First-principles data

cubic Ti3Sb / GGA-PBEsol / volumetric mass density 6.45 g/cm3 / energy above the lowest-energy combination of other phases -35 meV atom⁻¹ / electronic DOS g(EF) 1.75 per eV per atom
Co2Pt (Immm) / r²SCAN / volumetric mass density 13.83 g/cm3 / energy above the lowest-energy combination of other phases 71 meV atom⁻¹ / cohesive energy Ec 5.07 eV per atom / electronic DOS g(EF) 0.96 per eV per atom
LiCuO2 (Pmmm) / r²SCAN+U / volumetric mass density 3.07 g/cm3 / energy above the lowest-energy combination of other phases 71 meV atom⁻¹
K2PrSbS4 (P-1) / r²SCAN+rVV10 / volumetric mass density 3.54 g/cm3 / energy above the lowest-energy combination of other phases 27 meV atom⁻¹